Simulation summary

Sc₂PtGe (space group P2₁/m) by r2SCAN => formation enthalpy -1.14 eV/atom
YGeSb₂ (space group Cmcm) by r2SCAN => formation enthalpy -0.48 eV/atom